Calculated properties

## In3Al2As2P3 in Imm2, no. 44
DFT-r2SCAN results
volume: 24.5 Å³/atom

## Mg6IrRh2Cu3 in C2/m, no. 12, at 3 GPa
r²SCAN+SOC results
volume: 14.4 Å³/atom

## AlB3N3P in R3m, no. 160
PET-OMat-S (machine-learned potential) results
volume: 8.6 Å³/atom

## SrMg4Sc in F-43m, no. 216, +1.6% uniaxial strain along [110]
DFT-r2SCAN results
volume: 27.2 Å³/atom